Calculated properties

crystal; system; method; remark; reaction enthalpy at 298 K [eV]
the reaction WBr5(g) + 5/2 chd(g) → W(s) + 5/2 C6H6(g) + 5 HBr(g); chd: 1,3-cyclohexadiene; ωB97M-V with measured sublimation enthalpies; this method missed its lab check; -0.80
reaction 1/2 [NiCl2]2(g) + 2/3 SiH3CH3(g) → Ni(s) + 2/3 SiCl3CH3(g) + H2(g); -; ωB97M(2) with measured sublimation enthalpies; the same calculation in ωB97M-V missed its lab check; -2.11
reaction Ru(EtCp)2(g) + AlH3(N(CH3)3)(g) → RuAl(s) + 3/2 CH3CCH(g) + 23/4 C2H4(g) + HCN(g); -; ωB97M(2) with measured sublimation enthalpies and rev-vdW-DF2's formation energy of the solid; the same calculation in ωB97M-V missed its lab check; 6.17
reaction Ru(dmpd)2(g) + 7/9 O3(g) → Ru(s) + 11/6 Hdmpd(g) + 7/6 CO2(g); Hdmpd: 2,4-dimethyl-1,3-pentadiene, dmpd: 2,4-dimethylpentadienyl; ωB97M(2) with measured sublimation enthalpies; the same calculation in ωB97M-V missed its lab check; -6.75
reaction 3 MoO2Br2(g) + 8 HCOOH(g) → Mo(s) + 2 MoOBr3(g) + 8 CO2(g) + 4 H2(g) + 4 H2O(g); -; ωB97M(2) with measured sublimation enthalpies; the same calculation in ωB97M-V missed its lab check; -1.35
reaction Ni(dmap)2(g) + Al(CH3CH(CH2)CH3)3(g) → NiAl(s) + 2 CH3N(CH3)CH2C(CH3)O(g) + 3 CH3C(CH2)CH3(g) + 5/2 H2(g); dmap: 1-dimethylamino-2-propoxide; ωB97M(2) with measured sublimation enthalpies and rev-vdW-DF2's formation energy of the solid; the same calculation in ωB97M-V missed its lab check; 2.38
reaction Rh(acac)(cod)(g) → Rh(s) + cod(g) + 4/5 Hacac(g) + 3/10 C2H2(g) + 2/5 CO(g); Hacac: acetylacetone (enol), acac: acetylacetonate, cod: 1,5-cyclooctadiene; CCSD(T) with measured sublimation enthalpies; -; 0.99
reaction Ni(dmap)2(g) + 2 SiH4(g) → NiSi2(s) + Hdmap(g) + CH3N(CH3)CH2C(CH3)O(g) + 4 H2(g); Hdmap: 1-dimethylamino-2-propanol, dmap: 1-dimethylamino-2-propoxide; CCSD(T) with measured sublimation enthalpies and rev-vdW-DF2's formation energy of the solid; -; -0.94
reaction 13 Al(CH3CH(CH2)CH3)3(g) + 3 TiI4(g) → Ti3Al(s) + 12 Al(CH3CH(CH2)CH3)2I(g) + 15/2 CH3CH(CH3)CH3(g) + 15/2 CH3C(CH2)CH3(g); -; ωB97M(2) with measured sublimation enthalpies and rev-vdW-DF2's formation energy of the solid; the same calculation in ωB97M-V missed its lab check; -1.94
overall reaction 5 Ti[CH₃CH(CH₃)O]4(g) + 6 Si₂Cl₆(g) → Ti₅Si₃(s) + 9 SiCl₄(g) + 20 CH₃C(CH₃)O(g) + 10 H₂(g); -; ωB97M(2) with measured sublimation enthalpies and rev-vdW-DF2's formation energy of the solid; the same calculation in ωB97M-V missed its lab check; 24.63
the reaction CoCp2(g) + 2 SiHCl3(g) + H2(g) → CoSi(s) + SiCl4(g) + 2 CpH(g) + 2 HCl(g); -; ωB97M-V with measured sublimation enthalpies and rev-vdW-DF2's formation energy of the solid; this method missed its lab check; -0.46
reaction MoBr4(g) + Si3H8(g) → MoSi2(s) + SiBr4(g) + 4 H2(g); -; ωB97M-V with measured sublimation enthalpies and rev-vdW-DF2's formation energy of the solid; this method missed its lab check; -5.31